Computed values

compound	space group	theory	result
(H3O)CF3SO3	P21/c	r²SCAN+rVV10	2p orbital population per O atom (occupied states) 4.9; centre of gravity of the occupied O 2p states with respect to the top of the valence band -3.11 eV; 2p orbital population per F atom (occupied states) 5.3; centre of gravity of the occupied F 2p states with respect to the top of the valence band -4.90 eV
C11H10CuN4O5	P-1	r²SCAN+rVV10	3d orbital population per Cu atom (occupied states) 9.3; centre of gravity of the occupied Cu 3d states with respect to the top of the valence band -1.94 eV; 2p orbital population per C atom (occupied states) 2.4; centre of gravity of the occupied C 2p states with respect to the top of the valence band -5.57 eV; 2p orbital population per O atom (occupied states) 4.8; centre of gravity of the occupied O 2p states with respect to the top of the valence band -3.62 eV
cesium actinium plutonium sulfide (Cs2AcPuS4)	P2/m	r²SCAN+rVV10	5f orbital population per Pu atom (occupied states) 5.3; centre of gravity of the occupied Pu 5f states with respect to the top of the valence band -0.65 eV; 3p orbital population per S atom (occupied states) 4.8; centre of gravity of the occupied S 3p states with respect to the top of the valence band -2.47 eV
silver cobalt chromium selenide (AgCoCr4Se8)	F-43m	r2SCAN meta-GGA	4d orbital population per Ag atom (occupied states) 9.7; centre of gravity of the occupied Ag 4d states with respect to the Fermi energy -3.77 eV; 3d orbital population per Co atom (occupied states) 7.5; centre of gravity of the occupied Co 3d states with respect to the Fermi energy -2.58 eV; 3d orbital population per Cr atom (occupied states) 4.7; centre of gravity of the occupied Cr 3d states with respect to the Fermi energy -1.96 eV
Fr2In2(Te4O10)(TeO3)2	P-1	r2SCAN meta-GGA	5p orbital population per Te atom (occupied states) 2.0; centre of gravity of the occupied Te 5p states with respect to the top of the valence band -3.93 eV; 2p orbital population per O atom (occupied states) 5.0; centre of gravity of the occupied O 2p states with respect to the top of the valence band -2.26 eV
FeNi12Sn3	P4/mmm	r2SCAN meta-GGA	3d orbital population per Fe atom (occupied states) 6.5; centre of gravity of the occupied Fe 3d states with respect to the Fermi energy -3.71 eV; 3d orbital population per Ni atom (occupied states) 8.9; centre of gravity of the occupied Ni 3d states with respect to the Fermi energy -1.94 eV; 5s orbital population per Sn atom (occupied states) 1.5; centre of gravity of the occupied Sn 5s states with respect to the Fermi energy -8.58 eV
intermetallic Ca6Pd3Pt	P21/m	r2SCAN meta-GGA	4d orbital population per Pd atom (occupied states) 9.7; centre of gravity of the occupied Pd 4d states with respect to the Fermi energy -2.88 eV; 5d orbital population per Pt atom (occupied states) 9.5; centre of gravity of the occupied Pt 5d states with respect to the Fermi energy -3.00 eV
lithium cobalt gallium oxide (Li3CoGa3O8)	R-3m	r²SCAN+U	2p orbital population per O atom (occupied states) 5.0; centre of gravity of the occupied O 2p states with respect to the top of the valence band -2.32 eV
Sr2ZnTeS5	Cmc21	r2SCAN meta-GGA	3d orbital population per Zn atom (occupied states) 10; centre of gravity of the occupied Zn 3d states with respect to the top of the valence band -6.16 eV; 5s orbital population per Te atom (occupied states) 1.9; centre of gravity of the occupied Te 5s states with respect to the top of the valence band -11.36 eV; 5p orbital population per Te atom (occupied states) 3.0; 3p orbital population per S atom (occupied states) 5.1
intermetallic MgAg3Zn2	Cmmm	r2SCAN meta-GGA	4d orbital population per Ag atom (occupied states) 9.9; centre of gravity of the occupied Ag 4d states with respect to the Fermi energy -5.43 eV; 3d orbital population per Zn atom (occupied states) 10; centre of gravity of the occupied Zn 3d states with respect to the Fermi energy -7.78 eV
Ca2B8O15	P-1	r2SCAN meta-GGA	2p orbital population per B atom (occupied states) 1.1; centre of gravity of the occupied B 2p states with respect to the top of the valence band -5.38 eV; 2p orbital population per O atom (occupied states) 4.9; centre of gravity of the occupied O 2p states with respect to the top of the valence band -3.24 eV
Cu6Zn2Ga	C2/m	r2SCAN meta-GGA	4p orbital population per Ga atom (occupied states) 3.2; centre of gravity of the occupied Ga 4p states with respect to the Fermi energy -4.13 eV
Ba2CuAu3Sn4	P-4m2	r2SCAN meta-GGA	5p orbital population per Ba atom (occupied states) 6.0; centre of gravity of the occupied Ba 5p states with respect to the Fermi energy -13.62 eV; 3d orbital population per Cu atom (occupied states) 9.8; centre of gravity of the occupied Cu 3d states with respect to the Fermi energy -2.79 eV; 5d orbital population per Au atom (occupied states) 9.7; centre of gravity of the occupied Au 5d states with respect to the Fermi energy -4.92 eV
Ni2CuSn	Fm-3m	r2SCAN meta-GGA	5p orbital population per Sn atom (occupied states) 3.2; centre of gravity of the occupied Sn 5p states with respect to the Fermi energy -4.38 eV
barium silver indium germanide (BaAgIn2Ge)	I4mm	r2SCAN meta-GGA	5p orbital population per In atom (occupied states) 2.2; centre of gravity of the occupied In 5p states with respect to the Fermi energy -3.20 eV; 4s orbital population per Ge atom (occupied states) 1.5; centre of gravity of the occupied Ge 4s states with respect to the Fermi energy -8.35 eV; 4p orbital population per Ge atom (occupied states) 3.2; centre of gravity of the occupied Ge 4p states with respect to the Fermi energy -2.58 eV
NpO2(NO3)2·3H2O	P-1	r²SCAN+rVV10	1s orbital population per H atom (occupied states) 0.4; centre of gravity of the occupied H 1s states with respect to the top of the valence band -7.20 eV; 2p orbital population per O atom (occupied states) 4.5; centre of gravity of the occupied O 2p states with respect to the top of the valence band -3.84 eV
barium mercury manganese chloride (BaHgMnCl4)	P21/m	r²SCAN+U+rVV10	3p orbital population per Cl atom (occupied states) 5.7; centre of gravity of the occupied Cl 3p states with respect to the top of the valence band -2.54 eV
Eu3SbO6	R-3	r2SCAN meta-GGA	5p orbital population per Sb atom (occupied states) 1.1; centre of gravity of the occupied Sb 5p states with respect to the Fermi energy -6.99 eV; 2p orbital population per O atom (occupied states) 4.9; centre of gravity of the occupied O 2p states with respect to the Fermi energy -4.73 eV
rubidium potassium yttrium fluoride (Rb2KYF6)	P21/c	r2SCAN meta-GGA	2p orbital population per F atom (occupied states) 5.7; centre of gravity of the occupied F 2p states with respect to the top of the valence band -0.54 eV
calcium zinc silicide (Ca3Zn4Si4)	Immm	r2SCAN meta-GGA	3d orbital population per Zn atom (occupied states) 9.9; centre of gravity of the occupied Zn 3d states with respect to the Fermi energy -7.89 eV; 3p orbital population per Si atom (occupied states) 4.0; centre of gravity of the occupied Si 3p states with respect to the Fermi energy -2.93 eV
intermetallic Co4ZnGa5	P4/mmm	r2SCAN meta-GGA	3d orbital population per Co atom (occupied states) 8.0; centre of gravity of the occupied Co 3d states with respect to the Fermi energy -1.90 eV; 3d orbital population per Zn atom (occupied states) 9.9; centre of gravity of the occupied Zn 3d states with respect to the Fermi energy -8.34 eV; 4s orbital population per Ga atom (occupied states) 1.1; centre of gravity of the occupied Ga 4s states with respect to the Fermi energy -7.69 eV
intermetallic HfPdPt	P-3m1	r2SCAN meta-GGA	5d orbital population per Hf atom (occupied states) 2.8; centre of gravity of the occupied Hf 5d states with respect to the Fermi energy -3.36 eV; 4d orbital population per Pd atom (occupied states) 9.3; centre of gravity of the occupied Pd 4d states with respect to the Fermi energy -3.11 eV; 5d orbital population per Pt atom (occupied states) 8.9; centre of gravity of the occupied Pt 5d states with respect to the Fermi energy -4.01 eV
intermetallic Ca2LaZn3	Cmmm	r2SCAN meta-GGA	5d orbital population per La atom (occupied states) 3.1; centre of gravity of the occupied La 5d states with respect to the Fermi energy -1.60 eV; 4f orbital population per La atom (occupied states) 0.2; centre of gravity of the occupied La 4f states with respect to the Fermi energy -0.83 eV; 3d orbital population per Zn atom (occupied states) 10; centre of gravity of the occupied Zn 3d states with respect to the Fermi energy -7.21 eV
Sc5Si2Bi	I4/mcm	r2SCAN meta-GGA	3d orbital population per Sc atom (occupied states) 1.9; centre of gravity of the occupied Sc 3d states with respect to the Fermi energy -1.59 eV; 3p orbital population per Si atom (occupied states) 3.3; centre of gravity of the occupied Si 3p states with respect to the Fermi energy -2.62 eV; 6s orbital population per Bi atom (occupied states) 1.6; centre of gravity of the occupied Bi 6s states with respect to the Fermi energy -11.73 eV
PtOCl3	P2/c	r²SCAN+rVV10	5d orbital population per Pt atom (occupied states) 8.0; centre of gravity of the occupied Pt 5d states with respect to the top of the valence band -4.00 eV; 2p orbital population per O atom (occupied states) 4.1; centre of gravity of the occupied O 2p states with respect to the top of the valence band -4.61 eV; 3p orbital population per Cl atom (occupied states) 5.2; centre of gravity of the occupied Cl 3p states with respect to the top of the valence band -3.06 eV
AgHfGeO5	C2/c	r2SCAN meta-GGA	4p orbital population per Ge atom (occupied states) 0.9; centre of gravity of the occupied Ge 4p states with respect to the top of the valence band -4.39 eV; 2p orbital population per O atom (occupied states) 5.0; centre of gravity of the occupied O 2p states with respect to the top of the valence band -2.66 eV
hafnium rhodium germanide (Hf3RhGe3)	C2/m	r2SCAN meta-GGA	5d orbital population per Hf atom (occupied states) 3.1; centre of gravity of the occupied Hf 5d states with respect to the Fermi energy -2.63 eV; 4d orbital population per Rh atom (occupied states) 8.4; centre of gravity of the occupied Rh 4d states with respect to the Fermi energy -3.24 eV; 4s orbital population per Ge atom (occupied states) 1.3; centre of gravity of the occupied Ge 4s states with respect to the Fermi energy -9.78 eV
Ag6Zn5In	Cmmm	r2SCAN meta-GGA	4d orbital population per Ag atom (occupied states) 9.8; centre of gravity of the occupied Ag 4d states with respect to the Fermi energy -5.45 eV; 3d orbital population per Zn atom (occupied states) 10; centre of gravity of the occupied Zn 3d states with respect to the Fermi energy -7.89 eV; 5s orbital population per In atom (occupied states) 1.5; centre of gravity of the occupied In 5s states with respect to the Fermi energy -6.27 eV
intermetallic Ag8Au4Bi	Pmm2	r2SCAN meta-GGA	4d orbital population per Ag atom (occupied states) 9.9; centre of gravity of the occupied Ag 4d states with respect to the Fermi energy -4.66 eV; 5d orbital population per Au atom (occupied states) 9.8; centre of gravity of the occupied Au 5d states with respect to the Fermi energy -4.25 eV; 6s orbital population per Bi atom (occupied states) 1.9; centre of gravity of the occupied Bi 6s states with respect to the Fermi energy -11.20 eV
CsCuCo2Cl8	R-3	r²SCAN+U+rVV10	3p orbital population per Cl atom (occupied states) 5.5; centre of gravity of the occupied Cl 3p states with respect to the top of the valence band -2.07 eV
intermetallic Sr2ZnAl3	Cm	r2SCAN meta-GGA	3d orbital population per Zn atom (occupied states) 10; centre of gravity of the occupied Zn 3d states with respect to the Fermi energy -7.13 eV; 3p orbital population per Al atom (occupied states) 2.8; centre of gravity of the occupied Al 3p states with respect to the Fermi energy -1.99 eV
scandium indium oxide (ScInO3)	P63/mmc	r2SCAN meta-GGA	3d orbital population per Sc atom (occupied states) 1.2; centre of gravity of the occupied Sc 3d states with respect to the top of the valence band -2.59 eV; 5s orbital population per In atom (occupied states) 0.6; centre of gravity of the occupied In 5s states with respect to the top of the valence band -4.20 eV; 5p orbital population per In atom (occupied states) 0.7; centre of gravity of the occupied In 5p states with respect to the top of the valence band -2.57 eV